crystal; space group; system; functional; remark; result; experiment
MgZn3O4(210) slab; Pmn21, no. 31; -; DFT-r2SCAN; on (210), C next to Mg, H to O; "r2SCAN CH4(g) dissociative chemisorption barrier 0.58 eV; Ea(CH4* dissociation, r2SCAN) 0.89 eV; energy of the CH4 dissociation transition state with the r2SCAN functional 0.58 eV; DFT-r2SCAN energy of side-by-side CH4 dissociation products 0.39 eV"; -
cubic SrTiO3; Pm-3m, no. 221; N substitutional on O; r2SCAN, against HSE06's band edges; -; "defect donor level below the conduction band edge 1.92 eV; deepest-level depth for N 1.42 eV; acceptor level above the VBM 1.42 eV"; -
Zr6In2N(311) slab; Fm-3m, no. 225; -; DFT-r2SCAN; -; E_surf 1.75 J/m2; -
NaAu2Sb2(40-1) slab; C2/m, no. 12; -; r2SCAN+rVV10; -; work function Φ 4.22 eV; -
PbGaO(BO3); Pnma; neutral O vacancy; DFT-r2SCAN; -; total magnetic moment change ΔM upon vacancy formation 0.00 Bohr magnetons; -
TiCu2; Cmcm, no. 63; compare: mixture; DFT-PBEsol; -; "PBEsol equilibrium volume 12.84 Å³ per atom; E_form at the PBEsol level -0.121 eV/atom; maximum atomic moment m_max at the PBEsol level 0.00 Bohr magnetons"; -
Tl2MoO4; C2, no. 5; -; r2SCAN+rVV10; -; theoretical band gap Eg 3.28 eV; -
Ti2Ge; P63/mmc, no. 194; -; DFT-r2SCAN; -; "density ρ 5.96 g/cm^3; decomposition energy (negative if stable) 62 meV per atom; cohesive energy per atom 5.01 eV/atom; N(EF) 0.08 per eV per atom"; -
CuCd2AlS4; I-42m; -; DFT-r2SCAN; -; ε_elec from r2SCAN 5.75; -
Ni4Pd; Immm; -; DFT-r2SCAN; -; ΔHf 0.04 eV/atom; -
SrAg2SiS4; I222; -; DFT-r2SCAN; -; "density ρ 4.34 g/cm^3; decomposition energy (negative if stable) -15 meV per atom; cohesive energy per atom 4.02 eV/atom"; SrAg2SiS4 (tetragonal, I-42m): density 4.379 g/cm³ (X-ray density)
Ti3SnO7; P21, no. 4; -; DFT-r2SCAN; -; ΔHf -2.94 eV/atom; -